Task: estimate the MACE-MPA-0 (machine-learned potential) result for Cd$_4$S$_2$SeTe in P3m1.
Answer: lowest optical phonon at the zone centre (negative if imaginary) 26.80 cm⁻¹